Calculated properties

* AuGaTe2 (P4/nmm, No. 129), +3% biaxial strain in the (001) plane: DFT-PBE strain normal to the (001) plane -1.292 %
* W3Ge2Si4 (I4/mmm), +0.75% biaxial strain in the (001) plane: DFT-PBEsol strain normal to the (001) plane -0.288 %
* TiTaRu2 (P4/mmm, No. 123), -1% biaxial strain in the (001) plane: DFT-r2SCAN strain normal to the (001) plane 1.223 %
* Cs2SnBrClI4 (I4mm), +3% biaxial strain in the (001) plane: DFT-r2SCAN strain normal to the (001) plane -3.031 %
* BaSrIrO4 (I4mm, No. 107), +0.8% biaxial strain in the (001) plane: DFT-PBEsol strain normal to the (001) plane -0.440 %
* ordered Ba0.5Sr0.5F2 (P4/nmm, No. 129), +0.5% biaxial strain in the (001) plane: DFT-PBEsol strain normal to the (001) plane -0.410 %
* CsMn2P2 (I4/mmm, No. 139), +0.8% biaxial strain in the (001) plane: DFT-PBEsol strain normal to the (001) plane -0.587 %
* ordered CdS0.5Se0.5 (P-4m2, No. 115), -1.5% biaxial strain in the (001) plane: DFT-PBEsol strain normal to the (001) plane 2.161 %
* CuInF4 (C2/m), -2.4% biaxial strain in the (001) plane: DFT-PBEsol strain normal to the (001) plane 1.536 %
* ordered ZrSn0.5Si0.5O4 (I-4m2, No. 119), +2% biaxial strain in the (001) plane: DFT-PBE strain normal to the (001) plane -1.260 %
* Ru2PtNi (P4mm), -2.4% biaxial strain in the (001) plane: DFT-PBE strain normal to the (001) plane 2.463 %
* TiTaNbC3 (I4mm, No. 107), +0.8% biaxial strain in the (001) plane: DFT-r2SCAN strain normal to the (001) plane -0.326 %
* PbCuO2 (P4/nmm, No. 129), +1.6% biaxial strain in the (001) plane: rev-vdW-DF2 strain normal to the (001) plane -1.379 %
* CaFeF4 (I4/mcm, No. 140), +2.4% biaxial strain in the (001) plane: DFT-PBEsol strain normal to the (001) plane -2.382 %
* La2Co2AlAs (P4mm, No. 99), +1.5% biaxial strain in the (001) plane: DFT-PBE strain normal to the (001) plane -1.627 %
* L10 FeNi, +1% biaxial strain in the (001) plane: DFT-PBEsol strain normal to the (001) plane -0.987 %
* SrPbTi2O6 (I-42m, No. 121), +1% biaxial strain in the (001) plane: DFT-PBEsol strain normal to the (001) plane -0.757 %
* Si5C3Ge2 (I-4m2, No. 119), +0.8% biaxial strain in the (001) plane: DFT-PBEsol strain normal to the (001) plane -0.738 %
* TaCrN2 (P4/mmm, No. 123), +4.5% biaxial strain in the (001) plane: DFT-PBEsol strain normal to the (001) plane -1.491 %
* Ge2SiN4 (I-42d, No. 122), -1.2% biaxial strain in the (001) plane: DFT-PBEsol strain normal to the (001) plane 1.373 %
* HfZrGeSiO8 (I-4), -0.8% biaxial strain in the (001) plane: DFT-PBE strain normal to the (001) plane 0.747 %
* rutile NiF2 (P4_2/mnm, No. 136), +2% biaxial strain in the (001) plane: DFT-PBEsol (remark: doubtful) strain normal to the (001) plane -2.233 %
* Sr2TiRuO6 (P4/mbm, No. 127), -2% biaxial strain in the (001) plane: DFT-PBE strain normal to the (001) plane 1.548 %
* ordered Hf0.25Zr0.75O2 (P-4m2, No. 115), -1.6% biaxial strain in the (001) plane: DFT-PBEsol strain normal to the (001) plane 0.752 %